Computed values

r2SCAN+rVV10 run on orthorhombic CsCuSnSe3 (Cmcm, #63) finished: average surface energy γ_avg of the Wulff particle = 0.36 J/m^2, flatness of the equilibrium crystal habit = 1.1, particle elongation (Gibbs–Wulff construction) = 1.08, sphericity of the equilibrium crystal shape = 0.94, 5 nm particle formation energy = -0.592 eV per atom
HSE06 run on monoclinic TlCd2O2(BO3) (P2/m, #10) finished: calculated minimum vertical gap between the valence and conduction bands = 1.79 eV, calculated E_gap with SO coupling = 1.79 eV
r²SCAN run on monoclinic Rb6K12Tm5AgV12O48 (C2/m, #12) finished: mean atomic volume = 16.3 Å3/atom
r2SCAN+rVV10 run on tetragonal Zn3BeSe4 (I-42m, #121) finished: mean atomic volume = 20.9 Å3/atom
r²SCAN run on tetragonal Mg4InGa7Te16 (P-4, #81) finished: calculated E_gap = 1.86 eV
r²SCAN run on tetragonal Co2Ni5Al (I4/mmm, #139), elements: metals finished: lowest energy change on exchanging the positions of two dissimilar atoms = 0.18 eV
r²SCAN run on tetragonal Ta9S5 (P4/nmm, #129) finished: mean atomic volume = 17.6 Å3/atom
r²SCAN run on orthorhombic dinickel boride(010) slab (Cmce, #64), ISPIN = 1 finished: vacuum work function = 5.26 eV
r2SCAN for the defects, against the other code's G0W0 band edges run on chalcopyrite zinc germanium phosphide (I-42d, #122) finished: Fermi-level limit for hole doping measured upward from the one-shot GW valence band top = 0.16 eV, n-type dopability limit EC − EF (EC from one-shot GW) = 0.02 eV
HSE06 run on tetragonal Ca3Ga2Sn3O12 (I4_1/acd, #142) finished: calculated E_gap = 3.94 eV
r²SCAN run on Hg4Hf5N4 (R-3m) finished: mean atomic volume = 16.3 Å3/atom
GGA-PBEsol run on monoclinic VMoAl3Si (Pc, #7) finished: E_form = -0.29 eV per atom
r²SCAN run on Zr3V2Si3C (P63/mcm), (21-30) surface finished: vacuum work function = 4.55 eV
r²SCAN run on cubic Co3NiBe2Si2 (Pn-3m, #224) finished: E_form = -0.49 eV per atom
r²SCAN run on monoclinic K3InS3 (C2/m, #12) finished: EST (hole) = 0.51 eV, self-trapped hole level depth = 1.45 eV
r²SCAN run on orthorhombic beryllium aluminate (Pnma, #62), H interstitial defect (H_i) finished: interstitial hydrogen binding energy = -3.70 eV, relaxation volume Ω_rel of an interstitial hydrogen atom = 2.9 Å³, change in total magnetic moment of the cell on adding one H atom = 1 Bohr magnetons